First-principles data

Crystal & Symmetry & Functional & Remark & Formation enthalpy [eV per atom] & expt. \\
\hline
cubic Co$_3$Cr & Pm$\bar{3}$m, cubic & LDA & - & -0.04 & - \\
ZnB2GeO6 & R-3 & r2SCAN & - & -2.16 & - \\
cubic Ba$_3$GeO$_5$ & P$\bar{4}$3m, cubic & HSE06 & - & -2.56 & - \\
trigonal AlGaPN & P3m1, trigonal & RPA@r2SCAN & - & -0.51 & - \\
RbNaAg4Au2S4 & C2/m & PBEsol & - & -0.34 & - \\
stannite silver zinc tin sulfide & - & LDA & - & -0.44 & - \\
tetragonal CuTi$_2$ZrN & P4/mmm, tetragonal & mBEEF & - & -0.83 & - \\
NiPtSn2 & P-3m1 & HSE06 & - & -0.52 & - \\
YScV2O8 & I-4 & OFR2 & - & -3.06 & - \\
Ag2SrGeCl6 & R3 & MACE-MPA-0 (machine-learned potential) & - & -1.26 & - \\
trigonal TlCdRbCl$_6$ & P312, trigonal & r2SCAN & - & -1.38 & - \\
monoclinic VNO & P2$_1$/c, monoclinic & MS0 & doubtful: it includes the strain energy of another functional's geometry & -1.41 & - \\
orthorhombic ZrSi$_2$C$_3$ & Pmm2, orthorhombic & r2SCAN & - & -0.13 & - \\
orthorhombic MoNbSiGe & Pmm2, orthorhombic & r2SCAN & - & -0.20 & - \\
rhombohedral Pt$_2$PdTe$_6$ & R$\bar{3}$, rhombohedral & LDA & - & -0.36 & - \\
tetragonal CuPtMg$_4$ & I422, tetragonal & TM & - & -0.32 & - \\
hexagonal IrY & P6$_3$/mmc, hexagonal & LDA & - & -0.66 & IrY (phase not stated): formation enthalpy = -132 kJ/mol, or -0.683 eV/atom (298 K, high temperature calorimetry) \\
rhombohedral Sc$_3$AsSe$_3$Te$_3$ & R3m, rhombohedral & rVV10 & - & -1.09 & - \\
orthorhombic GaBNP & Pmc2$_1$, orthorhombic & BEEF-vdW & - & -0.25 & - \\
tetragonal PbAlRe & P4/nmm, tetragonal & AM05 & doubtful: it includes the strain energy of another functional's geometry & 0.26 & - \\
Tl2CdSnTe4 & I-42m & SOGGA11 & - & -0.33 & - \\
ZrNbTi2Si4 & Pm & HSE06 & doubtful: it includes the strain energy of another functional's geometry & -0.82 & - \\
tetragonal AuZr$_2$Mg & P4mm, tetragonal & WC & - & -0.33 & - \\
tetragonal Pt$_2$B & P4/mmm, tetragonal & LDA & - & -0.09 & - \\